Relaxed structures from a DFT study of La on Ca's site next to La on Ca's site in CaF2 (Fm-3m)

They can include metastable forms and reference structures, such as a clean host or a free molecule. Learned potentials proposed many of the starting structures, and made any amorphous part.

A periodic cell (Ca78F160La2, net moment 2 μB), relaxed in r2SCAN:
240
Lattice="10.8766 10.8766 5.4383 5.4383 -10.8766 -10.8766 -10.8766 10.8766 -5.4383" pbc="T T T"
La -5.44 0.148 -16.166
F -3.619 1.358 -14.954
La -5.439 2.571 -13.744
Ca -2.619 -0.061 -13.534
F 1.363 -4.074 -12.234
F -1.312 -1.392 -12.2
F 1.379 -1.357 -12.233
F -3.997 1.31 -12.161
F -1.316 1.354 -12.217
F 1.384 1.357 -12.225
F -6.837 4.075 -12.242
F -4.037 4.073 -12.242
F -1.339 4.076 -12.238
F 1.381 4.085 -12.229
F 1.353 6.793 -12.24
Ca 2.726 -2.714 -10.876
Ca 0.028 -0.002 -10.859
Ca -2.683 2.715 -10.853
Ca 2.73 2.72 -10.872
Ca -5.441 5.433 -10.882
Ca 0.003 5.43 -10.876
Ca 5.44 5.442 -10.87
Ca 2.683 8.134 -10.875
F 3.997 -6.721 -9.566
F 6.878 -6.722 -9.566
F 1.347 -4.065 -9.519
F 4.077 -4.064 -9.521
F 6.8 -4.063 -9.521
F -1.356 -1.358 -9.504
F 1.366 -1.36 -9.507
F 4.08 -1.354 -9.516
F 6.795 -1.356 -9.518
F -4.073 1.354 -9.502
F -1.346 1.354 -9.506
F 1.37 1.361 -9.51
F 4.08 1.357 -9.515
F 6.795 1.361 -9.519
F -4.077 4.073 -9.529
F -1.351 4.077 -9.512
F 1.361 4.073 -9.517
F 4.08 4.075 -9.516
F 6.795 4.072 -9.518
F -6.798 6.793 -9.522
F -4.086 6.789 -9.523
F -1.371 6.788 -9.523
F 1.347 6.785 -9.515
F 4.075 6.782 -9.512
F 6.798 6.783 -9.512
F 3.997 9.44 -9.468
F 6.878 9.44 -9.468
F -1.385 9.505 -9.516
F 1.316 9.498 -9.514
Ca 2.682 -5.413 -8.158
Ca 8.192 -5.415 -8.158
Ca 5.435 -2.723 -8.164
Ca 10.873 -2.711 -8.158
Ca 2.722 -0.001 -8.153
Ca 8.146 -0.001 -8.162
Ca 0.007 2.716 -8.152
Ca 5.433 2.716 -8.16
Ca -2.725 5.432 -8.161
Ca 2.719 5.432 -8.156
Ca 8.15 5.433 -8.158
Ca -0.027 8.141 -8.158
Ca -5.435 8.152 -8.161
Ca -0.004 -2.71 -8.149
Ca 5.437 8.148 -8.121
Ca 2.62 10.816 -8.099
F 1.351 -4.07 -6.792
F 4.073 -4.087 -6.8
F 6.796 -4.09 -6.803
F 9.523 -4.075 -6.794
F 1.358 -1.358 -6.79
F 4.073 -1.368 -6.8
F 6.788 -1.367 -6.801
F 9.494 -1.366 -6.805
F 12.214 -1.357 -6.796
F -1.36 1.36 -6.8
F 1.358 1.357 -6.8
F 4.073 1.354 -6.8
F 6.784 1.352 -6.804
F 9.491 1.361 -6.808
F 12.191 1.365 -6.817
F -4.08 4.075 -6.809
F -1.362 4.077 -6.805
F 1.356 4.075 -6.802
F 4.073 4.071 -6.8
F 6.784 4.073 -6.802
F 9.496 4.076 -6.801
F 12.187 4.111 -6.834
F -6.79 6.789 -6.804
F -4.079 6.792 -6.803
F -1.368 6.791 -6.802
F 1.355 6.789 -6.802
F 4.074 6.781 -6.789
F 6.797 6.781 -6.786
F 9.512 6.793 -6.8
F -9.479 9.521 -6.791
F -6.782 9.515 -6.798
F -4.074 9.505 -6.803
F -1.372 9.516 -6.799
F 1.315 9.483 -6.768
F 4.051 9.479 -6.76
F 6.827 9.478 -6.758
F -1.372 12.231 -6.793
F 1.323 12.234 -6.781
F 4 12.188 -6.722
Ca 13.495 2.78 -5.5
Ca 2.717 -2.72 -5.437
Ca 8.146 -2.723 -5.441
Ca -0.002 0.007 -5.433
Ca 5.433 -0.005 -5.448
Ca 10.83 0 -5.439
Ca -2.721 2.719 -5.445
Ca 2.714 2.718 -5.442
Ca 8.135 2.717 -5.444
Ca -5.435 5.429 -5.446
Ca -0.003 5.438 -5.447
Ca 5.434 5.43 -5.437
Ca 10.852 5.45 -5.441
Ca -8.122 8.132 -5.437
Ca 2.71 8.141 -5.423
Ca 8.163 8.141 -5.416
Ca -2.717 8.157 -5.443
Ca 5.439 10.841 -5.428
Ca -5.398 10.877 -5.436
Ca -0.016 10.876 -5.424
Ca -2.704 13.598 -5.435
Ca 2.687 13.596 -5.414
F 1.36 -1.358 -4.07
F 4.08 -1.368 -4.085
F 6.786 -1.367 -4.084
F -1.367 1.365 -4.093
F 1.353 1.363 -4.092
F 4.072 1.359 -4.091
F 6.762 1.353 -4.087
F 9.425 1.359 -4.081
F 12.039 1.359 -4.081
F 14.494 1.361 -4.079
F -4.083 4.077 -4.092
F -1.365 4.088 -4.097
F 1.358 4.088 -4.095
F 4.074 4.075 -4.086
F 6.792 4.08 -4.08
F 9.493 4.084 -4.084
F 12.194 4.098 -4.084
F -6.787 6.784 -4.076
F -4.078 6.797 -4.09
F -1.357 6.804 -4.087
F 1.354 6.798 -4.08
F 4.083 6.798 -4.077
F 6.794 6.791 -4.07
F 9.515 6.798 -4.067
F -6.757 9.498 -4.073
F -4.056 9.511 -4.073
F -1.355 9.516 -4.077
F 1.363 9.52 -4.071
F 4.079 9.508 -4.062
F 6.802 9.507 -4.06
F -6.602 12.237 -4.076
F -3.988 12.237 -4.076
F -1.325 12.243 -4.07
F 1.365 12.237 -4.066
F 4.084 12.232 -4.065
F -4.055 14.967 -4.079
F -1.349 14.962 -4.073
F 1.357 14.963 -4.072
F 4.077 14.954 -4.087
Ca 2.75 -0.001 -2.743
Ca 8.141 -0.003 -2.722
Ca 5.453 2.719 -2.733
Ca 10.835 2.719 -2.721
Ca -0.002 2.755 -2.729
Ca 8.154 5.438 -2.714
Ca -2.726 5.455 -2.741
Ca 2.727 5.454 -2.734
Ca -5.415 8.146 -2.716
Ca 0.003 8.166 -2.72
Ca 5.44 8.158 -2.71
Ca -2.699 10.879 -2.713
Ca 2.723 10.878 -2.715
Ca 8.158 10.877 -2.712
Ca -5.393 13.595 -2.718
Ca 0.004 13.601 -2.709
Ca 5.438 13.589 -2.724
Ca -2.709 16.319 -2.716
Ca 2.72 16.316 -2.72
F -1.442 1.409 -1.435
F 1.437 1.408 -1.435
F 4.114 1.361 -1.376
F 6.809 1.365 -1.364
F -1.39 4.118 -1.399
F 1.386 4.117 -1.397
F 4.122 4.113 -1.389
F 6.809 4.08 -1.358
F 9.511 4.09 -1.354
F 12.219 4.081 -1.359
F -1.36 6.814 -1.371
F 1.363 6.815 -1.368
F 4.082 6.807 -1.355
F 6.805 6.805 -1.355
F 9.516 6.803 -1.354
F -1.347 9.522 -1.355
F 1.364 9.525 -1.357
F 4.081 9.52 -1.355
F 6.799 9.518 -1.352
F -1.347 12.243 -1.353
F 1.364 12.241 -1.357
F 4.079 12.239 -1.357
F 6.796 12.235 -1.357
F -1.351 14.963 -1.356
F 1.364 14.964 -1.357
F 4.079 14.953 -1.367
F -1.359 17.685 -1.354
F 1.364 17.682 -1.357
F 9.517 9.52 -1.348
Ca 2.817 2.779 -0.058
Ca 0 5.448 -0.036
Ca 10.872 5.443 0.004
Ca 5.464 5.454 0.001
Ca 2.718 8.164 -0.001
Ca 8.161 8.163 0.004
Ca 0.004 10.88 0.003
Ca 5.43 10.879 -0.006
Ca 2.715 13.597 -0.004
F 6.783 12.241 1.349
F 4.071 14.956 1.35
F 4.121 4.097 1.357
F 4.09 6.81 1.357
F 6.808 6.808 1.366
F 9.523 6.807 1.366
F 12.235 6.803 1.365
F 4.076 9.522 1.36
F 6.788 9.519 1.355
F 9.514 9.522 1.371
F 4.067 12.235 1.353
Ca 10.878 8.162 2.725
Ca 8.12 10.88 2.696
Ca 5.409 13.597 2.702
F 9.474 9.523 4.085
